First-principles data

VCr2Ru (space group F-43m) by r²SCAN => interband part of Im ε(ω) at a photon energy of 0.5 eV 62, interband part of Im ε(ω) at a photon energy of 0.75 eV 53, interband part of Im ε(ω) at a photon energy of 1 eV 29, interband part of Im ε(ω) at a photon energy of 1.25 eV 32, interband part of Im ε(ω) at a photon energy of 1.5 eV 40, interband part of Im ε(ω) at a photon energy of 2 eV 38
Zr3PdPtAuZn3 (space group P-6) by r²SCAN => interband part of Im ε(ω) at a photon energy of 0.5 eV 81, interband part of Im ε(ω) at a photon energy of 0.75 eV 45, interband part of Im ε(ω) at a photon energy of 1 eV 25, interband part of Im ε(ω) at a photon energy of 1.25 eV 24, interband part of Im ε(ω) at a photon energy of 1.5 eV 26, interband part of Im ε(ω) at a photon energy of 2 eV 28
SrPdSbO₆ (space group P312) by r²SCAN => interband part of Im ε(ω) at a photon energy of 0.5 eV 8.8, interband part of Im ε(ω) at a photon energy of 0.75 eV 7.9, interband part of Im ε(ω) at a photon energy of 1 eV 2.7, interband part of Im ε(ω) at a photon energy of 1.25 eV 1.4, interband part of Im ε(ω) at a photon energy of 1.5 eV 0.87, interband part of Im ε(ω) at a photon energy of 2 eV 0.37
Pd₄In (space group C2/m) by r²SCAN => interband part of Im ε(ω) at a photon energy of 0.5 eV 66, interband part of Im ε(ω) at a photon energy of 0.75 eV 60, interband part of Im ε(ω) at a photon energy of 1 eV 45, interband part of Im ε(ω) at a photon energy of 1.25 eV 32, interband part of Im ε(ω) at a photon energy of 1.5 eV 25, interband part of Im ε(ω) at a photon energy of 2 eV 16
Hf₃PtAu₂Zn₃ (space group P-62m) by r²SCAN => interband part of Im ε(ω) at a photon energy of 0.5 eV 50, interband part of Im ε(ω) at a photon energy of 0.75 eV 42, interband part of Im ε(ω) at a photon energy of 1 eV 24, interband part of Im ε(ω) at a photon energy of 1.25 eV 18, interband part of Im ε(ω) at a photon energy of 1.5 eV 17, interband part of Im ε(ω) at a photon energy of 2 eV 25
Sc₂AgAl₉ (space group P4/mmm) by r²SCAN => interband part of Im ε(ω) at a photon energy of 3 eV 18, interband part of Im ε(ω) at a photon energy of 5 eV 6.1
ZrRhZn₄ (space group F-43m) by r²SCAN => interband part of Im ε(ω) at a photon energy of 3 eV 22, interband part of Im ε(ω) at a photon energy of 5 eV 8.9
AgAuZn₆ (space group P-6m2) by r²SCAN => interband part of Im ε(ω) at a photon energy of 3 eV 15, interband part of Im ε(ω) at a photon energy of 5 eV 2.6
Hf₂TiZnN (space group P4/mmm) by r²SCAN => interband part of Im ε(ω) at a photon energy of 3 eV 18, interband part of Im ε(ω) at a photon energy of 5 eV 6.8
BiSn₄Te₃ (space group I4/mmm) by r²SCAN+rVV10 => interband part of Im ε(ω) at a photon energy of 3 eV 10, interband part of Im ε(ω) at a photon energy of 5 eV 2.2
ZrTa₃Co₂ (space group Fmm2) by r²SCAN => interband part of Im ε(ω) at a photon energy of 3 eV 19, interband part of Im ε(ω) at a photon energy of 5 eV 10
KPt₅ (space group P6/mmm) by r²SCAN => interband part of Im ε(ω) at a photon energy of 0.5 eV 93, interband part of Im ε(ω) at a photon energy of 0.75 eV 64, interband part of Im ε(ω) at a photon energy of 1 eV 51, interband part of Im ε(ω) at a photon energy of 1.25 eV 41, interband part of Im ε(ω) at a photon energy of 1.5 eV 29, interband part of Im ε(ω) at a photon energy of 2 eV 19